At the HSE06 on r2SCAN geometries level, an In atom (bonded to 6 O; 2.58 Å from the defect) at interstitial H (charge -1; as a hydroxyl; nearest metals In at 2.4 Å, In at 2.6 Å, In at 2.6 Å, Ga at 2.7 Å and In at 3.0 Å) in amorphous In-Ga-Zn-O (In:Ga:Zn = 5:1:3) (remark: such values missed their lab check, which had only other elements; a learned potential made the glass; the structure isn't a minimum in HSE06; it may ionize in a larger cell; metals trap two of the electrons, and in HSE06 such forms are almost never as stable as charge +1) shows a quadrupole coupling C_Q of ¹¹⁵In of -220 MHz.
According to LAK on r2SCAN geometries, an In atom (bonded to 5 O at 2.08 to 2.17 Å) in amorphous In-Ga-Zn-O (In:Ga:Zn = 4:2:3) (defect-free, quenched sample 4) (remark: such values missed their lab check, which had only other elements; a learned potential made the glass; the sign means little, as η is near 1) has a quadrupole coupling C_Q of ¹¹⁵In of -230 MHz.